formula, space group, case, method, remark, result
polar orthorhombic (Pca21) HfO2 with Al on 12.5% of the cation sites and compensating vacancies on 3.12% of the O sites, -, "(001) film at +2% biaxial strain, one quasi-random Hf28Al4O62 cell", LDA, not checked against measurements; a more distorted form of the stress-free polar phase is lower, "mean static dielectric constant at fixed strain 23.9; static relative permittivity ε_r along the film normal at constant strain 26.1; mean electronic dielectric constant 4.89; clamped static relative permittivity along a (long axis) 19.6; low-frequency dielectric constant along [010], clamped cell 26.1; static k value along the polar c axis at fixed strain 26.1"
the gas-phase dissociation PH2(OEt) → PH2 + OEt, -, -, B2GP-PLYP-D3(BJ)//ωB97X-D3(BJ), not checked against measurements; a structure keeps a stray imaginary mode, bond dissociation energy D_0 3.34 eV
gaseous B(CH2tBu)Cl2⁻, -, "doublet, anion of: dichloro(neopentyl)borane", ωB97X-D3(BJ), -, energy of zero-point vibrations 4.224 eV
clean C54 TiSi2(001) surface, -, "surface Ti atom (bonded to 8 Si, and to F of the adsorbate; level with the adsorbate-free surface's top heavy atom) beside intact adsorbed CHF3, coverage 0.64 per nm²", r2SCAN+rVV10, "the thin slab distorts; the surface is metastable, as it has a lower form", smallest bonded Ti–Si distance 2.54 Å; maximum bond distance r_max(Ti–Si) 2.90 Å; Ti–F bond length to the adsorbate 2.28 Å
a single Co adatom on Ni(111), -, -, RPBE, the same calculation in r2SCAN+rVV10 missed its lab check on barriers, "E_d (hopping, easiest direction) 0.098 eV"
polar orthorhombic (Pca21) Hf0.5Zr0.5O2 with Sb on 12.5% of the cation sites and compensating vacancies on 3.12% of the O sites, -, "stress-free, one quasi-random Hf14Zr14Sb4O62 cell, single domain, axis 1 the long one and 3 along the polarization as counted from fluorite", PBEsol, "not checked against measurements; uncertain, as one strain is very soft; functionals disagree widely", d33 -4.0 pm/V
normal-density SiO2 continuous random network generated by bond switching, -, "reaction Si-O + NH3 → Si-NH2 + H-O of one molecule with one Si-O bond, at one 1.63 Å bond picked for a low transition state, with the attacked Si bonded to 4 O, and the leaving O to 2 Si at an angle of 131° to the bond", transition-state theory on r2SCAN+rVV10, not checked against measurements; the glass is a bond-switching model; no tunnelling or back reaction, "log10 of the pre-exponential factor in s⁻¹ at 25 °C, including the zero-point contribution 13.5; log₁₀ k (k in s⁻¹, from the reactant complex, 400 °C) 5.1; common logarithm of the rate per bond in s⁻¹ at sorption equilibrium with 1 bar of gas at 400 °C 0.6; log10 of the pre-exponential factor in s⁻¹ at 400 °C, including the zero-point contribution 12.9; log₁₀ k (k in s⁻¹, from the reactant complex, 900 °C) 8.3; common logarithm of the rate per bond in s⁻¹ at sorption equilibrium with 1 bar of gas at 900 °C 2.5"
"InGaZnO4 (amorphous, quench rate = 3 K/ps)", -, "O atom (bonded to 1 In, 1 Ga and 1 Zn; 2.98 Å from the defect) at an O vacancy holding one H (charge -1; as H on metal; the missing O was bonded to 2 In and 1 Zn; nearest metals Zn at 1.4 Å, Ga at 1.5 Å, In at 2.4 Å, Zn at 2.9 Å and Zn at 3.5 Å)", LAK on r2SCAN geometries, "such values missed their lab check; a learned potential made the glass; metals trap two of the electrons, and in HSE06 such forms are almost never as stable as charge +1", ¹⁷O quadrupole coupling C_Q (eQV_zz/h) 3.96 MHz
TiN, Fm-3m, "in uniaxial strain normal to (100), lateral lattice held", r²SCAN, past the first instability in r2SCAN, true stress in tension at 9% strain 32.8 GPa; true stress in tension at 12% strain 36.4 GPa; true stress in tension at 15% strain 37.5 GPa; true stress in tension at 18% strain 36.9 GPa; true stress in tension at 21% strain 35.4 GPa
elementary step Sc(C2H5)I2* → Sc(C2H4)I2* + H* at the Al/Sc-terminated (111) surface of Al3Sc, -, -, optB88-vdW//rev-vdW-DF2, "the same calculation in rev-vdW-DF2 missed its lab check; the barrier may be too low, as DFT didn't follow the whole path", activation energy from the adsorbed reactant 0.80 eV
β-silicon nitride, -, "scandium-for-silicon substitution, charge -1, atom: Si with 4 N at 1.66 to 1.75 Å, 3.0 Å from the defect", PBEsol ΔSCF on r2SCAN geometries, such values missed their lab check; the frozen core may make Si's shifts 10 to 20% too large, Si 2p core-level binding energy shift from the defect-free crystal -0.84 eV
gaseous BMe3(PH3)⁻, -, "doublet, in loosely held pieces, anion of: trimethyl(phosphine)boron", ωB97X-D3(BJ), the ion is at best metastable, Hirshfeld charge q(B) -0.02 e; unpaired spin population on boron from Hirshfeld analysis 0.15